First-principles data

compound, system, functional, remark, result
underdense amorphous InGaZnO4 of density 4.75 g/cm³, "O atom (bonded to 1 In and 2 Ga; 3.48 Å from the defect) at an O vacancy (charge 0; the missing O was bonded to 1 In and 1 Ga; nearest metals In at 1.6 Å, Ga at 1.6 Å, In at 3.2 Å, Zn at 3.6 Å and Ga at 3.8 Å)", LAK on r2SCAN geometries, such values missed their lab check; a learned potential made the glass, ¹⁷O quadrupole coupling C_Q (eQV_zz/h) 5.15 MHz
amorphous In-Ga-O with In:Ga = 1:1, "O atom (bonded to 3 Ga; 2.64 Å from the defect) at an O vacancy (charge +2; the missing O was bonded to 1 In and 2 Ga; nearest metals Ga at 1.8 Å, In at 2.3 Å, Ga at 2.7 Å, Ga at 2.8 Å and In at 3.2 Å)", HSE06 on r2SCAN geometries, such values missed their lab check; a learned potential made the glass; includes a lasting rearrangement of the glass, ¹⁷O quadrupole coupling C_Q (eQV_zz/h) 5.82 MHz
amorphous In-Zn oxide (In:Zn = 1:3), "O atom (bonded to 4 Zn at 1.93 to 2.18 Å), defect-free, quenched sample 2", r2SCAN with semicore states, such values missed their lab check; a learned potential made the glass, ¹⁷O quadrupole coupling C_Q (eQV_zz/h) -1.75 MHz
amorphous In-Ga-Zn-O (In:Ga:Zn = 3:1:1), "O atom (bonded to 2 In and 1 Zn; 3.30 Å from the defect) at an O vacancy (charge 0; the missing O was bonded to 3 In; nearest metals In at 1.7 Å, In at 2.0 Å, In at 2.6 Å, Zn at 3.3 Å and In at 3.6 Å)", LAK on r2SCAN geometries, such values missed their lab check; a learned potential made the glass, ¹⁷O quadrupole coupling C_Q (eQV_zz/h) -4.61 MHz
amorphous In-Ga-Zn oxide (In:Ga:Zn = 3:1:2), "O atom (bonded to 2 In and 1 Ga at 1.85 to 2.07 Å), defect-free, quenched sample 5", HSE06 on r2SCAN geometries, such values missed their lab check; a learned potential made the glass, ¹⁷O quadrupole coupling C_Q (eQV_zz/h) 4.96 MHz
amorphous In-Ga-Zn oxide (In:Ga:Zn = 1:2:1), "O atom (bonded to 1 In, 2 Ga and 1 Zn; 3.79 Å from the defect) at interstitial H (charge -1; as a hydroxyl; nearest metals Zn at 2.5 Å, Zn at 2.5 Å, Zn at 2.5 Å, Ga at 3.2 Å and Ga at 3.2 Å)", r²SCAN, "such values missed their lab check; a learned potential made the glass; metals trap two of the electrons, and in HSE06 such forms are almost never as stable as charge +1; includes a lasting rearrangement of the glass", ¹⁷O quadrupole coupling C_Q (eQV_zz/h) 2.10 MHz; EFG asymmetry parameter η 0.60
amorphous In-Ga-Zn oxide (In:Ga:Zn = 2:1:1), "O atom (bonded to 1 In, 1 Ga and 2 Zn at 1.87 to 2.13 Å), defect-free, quenched sample 6", HSE06 on r2SCAN geometries, such values missed their lab check; a learned potential made the glass, ¹⁷O quadrupole coupling C_Q (eQV_zz/h) 2.70 MHz
amorphous In-Ga-Zn-O (In:Ga:Zn = 1:3:2), "O atom (bonded to 2 Ga and 1 Zn; 2.79 Å from the defect) at interstitial H (charge -1; as H on metal; nearest metals Zn at 1.7 Å, Zn at 2.1 Å, Ga at 2.5 Å, In at 3.2 Å and Zn at 3.4 Å)", HSE06 on r2SCAN geometries, such values missed their lab check; a learned potential made the glass; usually not the lowest form at this charge, ¹⁷O quadrupole coupling C_Q (eQV_zz/h) -3.96 MHz
Ga2O3 in the amorphous phase, "O atom (bonded to 3 Ga; 2.42 Å from the defect) at an O vacancy (charge 0; the missing O was bonded to 3 Ga; nearest metals Ga at 1.4 Å, Ga at 1.6 Å, Ga at 2.1 Å, Ga at 3.0 Å and Ga at 3.4 Å)", LAK on r2SCAN geometries, such values missed their lab check; a learned potential made the glass, ¹⁷O quadrupole coupling C_Q (eQV_zz/h) 5.14 MHz
amorphous In-Ga-Zn oxide (In:Ga:Zn = 4:2:3), "O atom (bonded to 3 In; 3.04 Å from the defect) at interstitial H (charge -1; as a hydroxyl; nearest metals In at 2.6 Å, In at 2.7 Å, In at 3.0 Å, Zn at 3.0 Å and In at 3.2 Å)", HSE06 on r2SCAN geometries, "such values missed their lab check; a learned potential made the glass; metals trap two of the electrons, and in HSE06 such forms are almost never as stable as charge +1", ¹⁷O quadrupole coupling C_Q (eQV_zz/h) 6.01 MHz
amorphous In-Ga-Zn-O (In:Ga:Zn = 1:1:4), "O atom (bonded to 1 Ga and 2 Zn; to 1 In, 1 Ga and 2 Zn without the defect; 2.91 Å from the defect) at interstitial H (charge -1; as H on metal; nearest metals In at 1.8 Å, In at 2.0 Å, Zn at 3.0 Å, Zn at 3.0 Å and Zn at 3.2 Å)", r²SCAN, such values missed their lab check; a learned potential made the glass; usually not the lowest form at this charge; includes a lasting rearrangement of the glass, ¹⁷O quadrupole coupling C_Q (eQV_zz/h) 3.48 MHz; EFG asymmetry parameter η 0.30
amorphous Ga-Zn oxide (Ga:Zn = 2:1), "O atom (bonded to 2 Ga and 2 Zn; 2.98 Å from the defect) at interstitial H (charge +1; as a hydroxyl; nearest metals Ga at 2.4 Å, Zn at 2.5 Å, Ga at 2.7 Å, Ga at 2.8 Å and Zn at 2.8 Å)", LAK on r2SCAN geometries, such values missed their lab check; a learned potential made the glass, ¹⁷O quadrupole coupling C_Q (eQV_zz/h) 3.46 MHz